First-principles data

Within r2SCAN, OsAsP (space group P2/m, no. 10) (1/1 superlattice) is found to have a hole effective mass (harmonic mean over directions) of 0.316 mₑ.
Within LDA, ordered Sn0.5Ge0.5S0.25Se0.75 (space group Pm, no. 6) (2/2 superlattice) is found to have a hole effective mass (harmonic mean over directions) of 0.294 mₑ.